Simulation summary

formula	symmetry	case	method	result
TaNb2Ge6	C222, orthorhombic	-	DFT-PBEsol	density of states N(E) averaged over approximately E_F ± 0.4 eV 0.347 states/eV per atom
SnSiGe2	P-4m2, tetragonal	Sn-site Sb (site 1 of 2), 12.5% Sb doping	DFT-r2SCAN	cell parameter a 4.129 Å; length of lattice vector c 23.43 Å; mean dopant-site bond length (CN = 4) 2.657 Å; relative variation of the volume per atom 0.576 %